Compound & Space group & Case & Method & Result \\
\hline
Ac$_3$AlTe$_6$ (actinium aluminum telluride) & No. 36 & - & r²SCAN & average volume per atom 39.6 Å3/atom \\
SrMgSbCl & No. 166 & - & HSE06 & computed electronic band gap 2.09 eV \\
K2BeSiS4 & P2/c & - & r²SCAN & weighted surface energy γ̄ (Wulff shape) 0.19 J/m2; Wulff area ratio A$_{hkl}$/A$_{total}$ for the dominant form 41 %; flatness of the equilibrium crystal shape 1.25; equilibrium crystal shape (ECS) elongation 3.55; sphericity Ψ of the equilibrium particle shape 0.74; nanoparticle formation energy (size 5 nm) -1.225 eV per atom \\
Th2N & R-3m & interstitial He & r²SCAN & E$_{bind}$ (single He interstitial) -1.48 eV; V(host + one He atom) − V(host) 8.3 Å³; net cell magnetic moment change ΔM for one added He atom -0.05 μB \\
Ta13W6Pb & I4/mmm & - & r2SCAN+rVV10 & mass per unit volume 17.17 g/cm³; E$_{compound}$ − E$_{competing}$ phases 36 meV per atom; cohesive energy (E$_{coh}$) 8.13 eV per atom; DOS at E$_F$ 0.87 per eV per atom \\
RbYTe$_2$ (rubidium yttrium telluride) & No. 166 & - & r2SCAN+rVV10 & ΔH$_f$ -1.66 eV per atom \\
YInS$_2$ (yttrium indium sulfide) & No. 166 & $\mathrm{V_{S}}^{0}$ center & r2SCAN+rVV10 & change in total supercell magnetisation on introducing a vacancy 0.00 μB \\
WTe$_2$ (tungsten telluride) & No. 12 & - & r2SCAN+rVV10 & average volume per atom 26.5 Å3/atom \\
AgTaO$_3$ (silver tantalum oxide) & No. 15 & (100) face, slab: large & the study of adsorption in HSE06+D4 (starting from r2SCAN's structures) & HSE06-D4 adsorption energy of CO -0.96 eV \\
Be$_2$B$_2$O$_5$ & No. 4 & $\mathrm{Cu_{i}}$ center & r2SCAN, against HSE06's band edges & donor transition level below the conduction band minimum 2.85 eV; acceptor transition level relative to the valence band maximum 7.17 eV; energy separation between the deepest defect level and the nearest band edge 2.85 eV \\
LaNi$_4$Ru intermetallic & No. 65 & - & r²SCAN & average volume per atom 14.9 Å3/atom \\
SrLa2O4 & R-3m & - & r2SCAN+U & computed minimum direct energy gap 4.35 eV \\
K$_3$Ni$_5$ZnAs$_6$ (potassium nickel zinc arsenide) & No. 44 & - & r2SCAN+rVV10 & mass per unit volume 5.16 g/cm³; E$_{compound}$ − E$_{competing}$ phases 59 meV per atom; cohesive energy (E$_{coh}$) 3.56 eV per atom; DOS at E$_F$ 0.54 per eV per atom \\
Al$_2$Ge$_5$O$_{13}$ & No. 2 & - & r2SCAN+rVV10 & mass per unit volume 5.73 g/cm³; E$_{compound}$ − E$_{competing}$ phases 28 meV per atom; cohesive energy (E$_{coh}$) 5.48 eV per atom \\
ReN$_2$H & No. 31 & - & r2SCAN+rVV10 & magnetic moment per atom 0.00 μB per atom \\
Ag$_3$As$_2$O$_7$(001) & No. 62 & - & r²SCAN & vacuum work function 6.94 eV \\